Formula	Symmetry	System	experiment	Functional	Remark	Result
TiNb2Si6	C222	-	-	PBEsol	-	E_form -0.67 eV/atom
cesium lutetium telluride CsLuTe2	R-3m	neutral cesium-site vacancy (V_Cs), vs. pure elements, 28 atoms/cell	-	PBEsol	doubtful	defect formation energy 2.20 eV
ilmenite-type NiTiO3	-	-	ordered moment 2.3 μB (for Ni, neutron diffraction)	LDA	not the ground state	highest spin magnetic moment among all atomic sites 1.485 Bohr magnetons
titanium gallium nitride Ti3GaN2	P63/mmc	substitutional manganese on the titanium site (Mn_Ti) (3-fold site), 1/24 substitution	-	PBEsol	-	density of states within about 0.4 eV of the Fermi energy 0.466 states/eV per atom; near-EF spin polarization -1.73 %; total spin moment ms of the cell 0.655 Bohr magnetons; highest spin magnetic moment among all atomic sites 1.160 Bohr magnetons
Zr2Pt2GeSi	R3m	-	-	HSE06	-	Voigt–Reuss–Hill shear modulus 73.22 GPa; modulus of elasticity (Hill average) 191.5 GPa; C11 271.3 GPa; C12 118.2 GPa; C13 107.7 GPa; C33 282.1 GPa
intermetallic Au2AgZn(110)	P4/mmm	10.4 Å thick film	-	rVV10	doubtful: it includes the strain energy of another functional's geometry	E_surf 0.96 J/m^2
intermetallic ScRu3Sn2	P-3m1	neutral tin-site vacancy (V_Sn) (site 2 of 3), 36-site supercell	-	vdW-DF-cx	doubtful	density of states within about 0.4 eV of the Fermi energy 0.782 states/eV per atom
gamma-Li3PS4	-	substitutional chlorine on the sulfur site (Cl_S) (site 1 of 3), 1/16 substitution	-	PBEsol	-	total spin moment ms of the cell 1 Bohr magnetons; highest spin magnetic moment among all atomic sites 0.250 Bohr magnetons
calcium zinc oxide Ca5ZnO6	C2/m	substitutional bismuth on the calcium site (Bi_Ca) (site 3 of 3), 1/20 substitution	-	MACE-MPA-0 (machine-learned potential)	-	substitutional energy 4.34 eV
chalcopyrite CuGaS2	-	substitutional titanium on the gallium site (Ti_Ga), 10% Ti doping	undoped CuGaS2 (chalcopyrite, I-42d): band gap 2.48 eV (polycrystal, 300 K, direct, photoacoustic spectroscopy)	HSE06	-	calculated largest gap near EF 2.158 eV; calculated energy separation between the highest filled and lowest empty states 2.158 eV; total spin moment ms of the cell 1 Bohr magnetons; highest spin magnetic moment among all atomic sites 0.832 Bohr magnetons
BiSbSe3	Pmn21	-	-	LDA	-	electron band mass 0.31 m₀
strontium titanium fluoride SrTiF6	Fm-3m	substitutional indium on the titanium site (In_Ti), 1/4 substitution	-	LDA+U	-	total spin moment ms of the cell 0.993 Bohr magnetons; highest spin magnetic moment among all atomic sites 0.106 Bohr magnetons